DFT results

rev-vdW-DF2 predicts that an ordered monolayer of the amine C8H19N (R-NH2 → RNH2*, R = octyl) on unmodified platinum (111) (Γ = 5 molecules nm⁻², 1/cell) (remark: this kind of calculation missed its lab check; such changes were mostly too negative) has a work function shift ΔΦ on coating of -3.72 eV.

BEEF-vdW on rev-vdW-DF2 geometries gives an ordered monolayer of the aminosilane C22H49NSi (O-H* + R-SiMe2(NMe2) → O-SiMe2R* + HNMe2, R = octadecyl) on hydroxylated rutile SnO2(110), with 4.7 terminal OH and 4.7 bridging OH per nm² (Γ = 2.33 molecules nm⁻², 1/cell) (remark: this kind of calculation missed its lab check; sensitive to the slab's thickness; such changes were mostly too negative) a vacuum level shift ΔE_vac on coating, excluding band bending of -0.21 eV.

rev-vdW-DF2 gives an ordered monolayer of the phosphonic acid C6H6F9O3P (R-PO(OH)2 → RPO3H* + H*, R = 1H,1H,2H,2H-perfluorohexyl, H* on a surface anion) on bare GaN(10-10) (3.04 molecules per nm², 1 per cell) (remark: this kind of calculation missed its lab check; such changes were mostly too negative; protons moved, so the layer isn't quite the equation's product) a vacuum level shift ΔE_vac on coating, excluding band bending of 2.29 eV.

optB88-vdW on rev-vdW-DF2 geometries gives an ordered monolayer of the alcohol C18H38O (R-OH → RO* + ½ H2, R = octadecyl) on bare NiAl(110) (4.33 molecules per nm², 1 per cell) (remark: this kind of calculation missed its lab check; such changes were mostly too negative; noisy by about 0.05 eV) a work function shift ΔΦ on coating of -1.90 eV.

r²SCAN+rVV10 on rev-vdW-DF2 geometries gives an ordered monolayer of the amine C18H39N (R-NH2 → RNH2*, R = octadecyl) on unmodified iridium (111) (Γ = 5.24 molecules nm⁻², 1/cell) (remark: this kind of calculation missed its lab check; such changes were mostly too negative) a work function shift ΔΦ on coating of -3.72 eV.

optB88-vdW on rev-vdW-DF2 geometries gives an ordered monolayer of the alcohol C18H38O (R-OH → RO* + H*, R = octadecyl, H* on a surface anion) on clean AlN(10-10) surface (Γ = 3.24 molecules nm⁻², 1/cell) (remark: this kind of calculation missed its lab check; such changes were mostly too negative) a vacuum level shift ΔE_vac on coating, excluding band bending of -0.06 eV.

optB88-vdW on rev-vdW-DF2 geometries gives an ordered monolayer of the thiol C11H22S (R-SH → RS* + ½ H2, R = undec-10-enyl) on bare RuAl(110) (3.19 molecules per nm², 2 per cell) (remark: this kind of calculation missed its lab check; r2SCAN+rVV10's magnetism here may be an artefact; such changes were mostly too negative; noisy by about 0.05 eV) a work function shift ΔΦ on coating of -0.91 eV.

BEEF-vdW on rev-vdW-DF2 geometries gives an ordered monolayer of the amine C10H6F17N (R-NH2 → RNH2*, R = 1H,1H,2H,2H-perfluorodecyl) on unmodified copper (100) (Γ = 2.25 molecules nm⁻², 1/cell) (remark: this kind of calculation missed its lab check; such changes were mostly too negative) a work function shift ΔΦ on coating of -0.90 eV.